Calculated properties

substrate-free HfO2 film 6 cation layers thick, cut parallel to the (110) plane of the tetragonal P42/nmc crystal, indexing cell 3.6 Å × 3.6 Å × 5.2 Å, NH3 uptake of 2 per 26 Å² per side by HSE06 on r2SCAN+rVV10 geometries (remark: not checked against measurements; the film left that phase as it relaxed, and what it became depends on the search; the phase may yet survive in DFT; the bare film was held to its symmetry) -> reaction energy per NH3 taken up by the bare film (negative if exothermic) -1.251 eV
isolated slab with 8 metal-atom layers built from bulk ferroelectric Pca21 ZrO2 in the (011) orientation, polarization along c, per 38 Å² cell: 4 H2O on each side, 1 H⁺ removed from the positive side and added to the negative side by LDA on r2SCAN+rVV10 geometries (remark: not checked against measurements; rough, as the bare film leaves this phase) -> energy change per cell on H2O uptake, relative to the bare film (negative if favourable) -11.320 eV